Computed values

Mo6BaKS6 (P-6)
functional: r²SCAN+SOC
electronic density of states near the Fermi level (within about 0.4 eV): 0.335 states/eV per atom

AlPt2Mn (Cmmm), (010) in-plane biaxial strain of +2%
functional: r2SCAN
remark: not the ground state
average volume per atom: 15 Å3/atom

EuFCl (P4/nmm), -1% [001] uniaxial strain
functional: TASK
magnetization M: 2.3 μ_B/atom

C18H10Cl2O2Se2 (P-1), P = 2 GPa
functional: HSE06+D3
calculated min. direct gap: 1.751 eV

TiNb3SSe7 (Pm)
functional: r²SCAN+D3(BJ)
ΔH_f: -1.1 eV atom⁻¹

Ga2NiIr2CrTi2 (P-4m2)
functional: BEEF-vdW
average volume per atom: 14 Å3/atom

Co4LaNaO8 (F-43m)
functional: CHGNet 0.3.0 (machine-learned potential)
average volume per atom: 12 Å3/atom

In3Ga2NiLu3 (P-62m)
functional: PBEsol
ΔH_f: -0.6 eV atom⁻¹

RhSr2CdO5 (Immm), (001) in-plane biaxial strain of -2.25%
functional: r2SCAN
calculated energy band gap: 0.0 eV

AuCu2Fe (R-3m)
functional: optPBE-vdW
electronic density of states near the Fermi level (within about 0.2 eV): 0.644 states/eV per atom
mean magnitude of the group velocity on the Fermi surface: 4.463 10⁵ m/s
degree of spin polarisation around E_F: -49.87 %
largest local spin magnetic moment μ_spin: 2.703 Bohr magnetons

CoZnRbH6 (P312)
functional: r2SCAN
direction-averaged hole mass m_h (harmonic mean): 2.078 m_e
VRH shear modulus G: 19.38 GPa
polycrystalline Young's modulus (Hill): 50.16 GPa
elastic stiffness coefficient c11: 92.52 GPa
elastic stiffness coefficient c12: 34.72 GPa

In3AgAu3Sb2 (I-4m2), (110) in-plane biaxial strain of -3%
functional: r2SCAN
remark: doubtful
E_strain: 8.564 meV/atom